## β-Si₃N₄(101̄0) slab capped with 4.5 NH₂/nm² and 4.5 NH/nm², etch step (*N)3SiF + HF(g) → (*N)2SiF2 + *NH (HF breaking the Si-N back bond), 1.32 nm² cell
r2SCAN+rVV10 results
slab valence band maximum (VBM) including surface states, relative to vacuum, before reaction: -5.01 eV
energy of the lowest unoccupied state of the initial slab, referenced to vacuum: -0.74 eV
change Δp in the outward component of the cell's electric dipole moment from the starting surface to the activated complex: -0.29 e Å

## I_ad on the Si-terminated tetragonal WSi₂(112) slab already carrying Si adatoms at an areal density of 14.5 nm⁻², 1.24 nm² cell
rev-vdW-DF2 results
remark: the search may have missed a lower arrangement of the layer
minimum adsorbate–surface I–Si distance: 2.53 angstrom

## O-vacancy defect near the HfO₂(100) (orthorhombic)/SiO₂ (amorphous) interface, 5.8 Å into the orthorhombic HfO2 from interface 1, total charge 0, reaction: among the atoms of the O vacancy + H2, a step that breaks Hf-H and forms Hf-H and Hf-H
r2SCAN+rVV10 results
remark: one path at one site in one model; not checked against measurements
E_FS relative to neutral site + H₂(g): -1.44 eV

## a shorted capacitor of polar (Pca21) Hf0.5Zr0.5O2 (001) between RuAl(110) electrodes, 8 cation planes thick, ordered alloy, CsCl-type RuAl strained to fit the film, abrupt single-domain model, polarization counted from cubic fluorite, with 1/2 N added for each outermost cation at its top interface, polarized toward the top interface
LDA on r2SCAN+rVV10 geometries results
remark: not checked against measurements; includes any change in the interface's reconstruction
energy relative to the stoichiometric interface (N₂ reference at 0 K, uncorrected): -1.75 eV per N added

## the gas-phase protolysis Rh(MeCp)(chd) + CH3OH → Rh(CH3O)(chd) + MeCpH, MeCpH: 1-methylcyclopentadiene, chd: 1,3-cyclohexadiene
transition-state theory with Eckart tunneling on PW6B95-D3(BJ)//ωB97X-D3(BJ) results
remark: the same calculation in ωB97M-V missed its lab check on rates
base-10 logarithm of the limiting high-pressure rate constant k_∞ in cm³ molecule⁻¹ s⁻¹ at 100 °C: -33.7
base-10 logarithm of the limiting high-pressure rate constant k_∞ in cm³ molecule⁻¹ s⁻¹ at 200 °C: -29.5
base-10 logarithm of the limiting high-pressure rate constant k_∞ in cm³ molecule⁻¹ s⁻¹ at 300 °C: -26.8
base-10 logarithm of the limiting high-pressure rate constant k_∞ in cm³ molecule⁻¹ s⁻¹ at 400 °C: -24.8

## (NH₂ + H)/AlN(101̄0) at full coverage (one NH₂ atop each surface Al, one H atop each surface N), band of the free N-H stretch of hydrogen-bonded NH2 bonded to Al (one mode per cell) at the reacting site before the step N-H* + N-Hf(NH2)3* → (N)2Hf(NH2)2* + NH3 (earlier: HfCl4 binds at N-H and loses Cl as HCl, then NH3 replaces the grafted group's Cl with NH2, releasing HCl (three times)), 0.9 nm² cell
PBEsol results
remark: not checked against measurements; another conformer than in r2SCAN+rVV10
surface-normal component of the infrared intensity per cell: 0.1 km/mol

## oxygen vacancy in amorphous InGaZnO₄, mean over sites
HSE06 results
remark: a learned potential made the glass; not checked against measurements; the RPA puts such levels lower in energy; some of its traps are shallow in r2SCAN, and may ionise in a larger cell
(+2/0) CTL below the CBM: -0.15 eV

## K atom inserted into amorphous HfO₂, Fermi level at mid-gap
r2SCAN results
remark: not checked against measurements; a learned potential made the glass
q of the most stable charge state: 1 e

## first transition state in the aqueous cleavage of the Zr-N bond of ZrF3-NH2 (a cluster model of the oxidised surface of a nitride of Zr) by HF with H3O⁺, 3 further explicit waters, etchant at 1 mol/L, its parts already together, a path on which the metal first binds the new group; at this point: Zr-F forms and H transfer
ωB97M-V/SMD//B3LYP-D4 results
Wiberg bond order between the central Zr and the leaving N: 0.41
partial charge on the central Zr from IAO population analysis: 1.86 e
intrinsic atomic orbital (IAO) charge of the departing nitrogen: -0.77 e
WBI of the forming Zr–F bond: 0.11

## initially bare Mo(100), then modified (added Cl: 7.6 per nm²), recoil ejection of Cl from the surface, kick along the outward normal to the Cl atom, which has 2 Cl-Mo bonds to the surface and is outermost, 0.79 nm² cell at 0 K, one trajectory after a recoil of 4.761 eV
r2SCAN molecular dynamics results
surface-normal KE of Cl (t = 10.32 fs): 3.98 eV
surface-normal KE of Cl (t = 22.79 fs): 2.79 eV
surface-normal KE of Cl (t = 37.9 fs): 1.85 eV
surface-normal KE of Cl (t = 53.11 fs): 1.32 eV
surface-normal KE of Cl (t = 74.75 fs): 0.96 eV

## a-InGaZnO (In:Ga:Zn = 2:3:1), O atom (bonded to 2 Ga and 2 Zn; 2.81 Å from the defect) at an O vacancy with one H 5.5 Å away (charge +1; as H on metal; the missing O was bonded to 1 In and 2 Ga; the metals nearest to the vacant site are Ga at 1.8 Å, Ga at 2.1 Å, In at 2.3 Å, Ga at 2.8 Å and Ga at 3.3 Å)
r2SCAN results
remark: such values missed their lab check; a learned potential made the glass
¹⁷O NMR quadrupolar coupling parameter C_Q: 2.71 MHz
EFG asymmetry parameter η: 0.77

## pristine C54 TiSi₂(001), Cl atom (in Cl4Ta; bonded to Ta) of reacted TaCl5 (split into Cl4Ta (on Si and Ti) and Cl (on Ti)), coverage 0.64 per nm²
PBEsol ΔSCF on r2SCAN+rVV10 geometries results
remark: not checked against measurements; the thin slab distorts; the surface is metastable, as it has a lower form; other products may be lower
ΔE_B(Cl 2p3/2) + Φ(adsorbate-free surface), relative to the average over 5 Cl bonded to Ta in gaseous TaCl₅: -3.28 eV